revPBE gives the (001) surface of alpha-cristobalite GeO2 (space group P41212) (5.5 Å film) (remark: doubtful: it includes the strain energy of another functional's geometry) a surface energy of 1.32 J/m2. LDA predicts that the (110) surface of InGa (space group Pm-3m) (15.0 Å film) (remark: doubtful: it includes the strain energy of another functional's geometry) has a surface energy of 0.49 J/m2. r2SCAN gives the (10-10) surface of TiNb3Ru6Al2 (space group P-3m1) (7.5 Å film) (remark: doubtful: it includes the strain energy of another functional's geometry) a surface energy of 2.87 J/m2. LDA gives the (001) surface of C54 TiSi2 (space group Fddd) (10.7 Å film) (remark: doubtful: it includes the strain energy of another functional's geometry) a surface energy of 2.24 J/m2. r2SCAN predicts that the (010) Pb$_{3}$SSe$_{2}$ surface (space group Immm) (film thickness 12.1 Å) has a surface energy of 0.19 J/m2. PBE predicts that the (100) GeSiW surface (space group P4/nmm) (film thickness 6.5 Å) (remark: doubtful: it includes the strain energy of another functional's geometry) has a surface energy of 2.25 J/m2. PET-OMAD-S (machine-learned potential) predicts that the (010) C$_{6}$NbTi$_{2}$W$_{3}$ surface (space group C2/m) (film thickness 13.8 Å) has a surface energy of 3.00 J/m2. PBEsol predicts that the (010) PtRu$_{5}$ surface (space group Pmmn) (film thickness 6.4 Å) has a surface energy of 3.27 J/m2. EAM (force field) gives the (10$\bar{1}$0) hcp Co surface (film thickness 10.6 Å) a surface energy of 2.40 J/m2. Experiment gives Co (β (HCP), P63/mmc) a mean surface energy of 2.1 J/m². r²SCAN+D3(BJ) gives the (100) BiCl$_{2}$CuS surface (space group Cmcm) (film thickness 6.0 Å) (remark: doubtful: it includes the strain energy of another functional's geometry) a surface energy of 0.55 J/m2. PBE gives the (11$\bar{2}$0) C$_{2}$HfTa surface (space group R$\bar{3}$m) (film thickness 6.3 Å) (remark: doubtful: it includes the strain energy of another functional's geometry) a surface energy of 3.63 J/m2. PBEsol predicts that the (11$\bar{2}$0) AlGaN$_{2}$ surface (space group P3m1) (film thickness 9.4 Å) has a surface energy of 2.12 J/m2.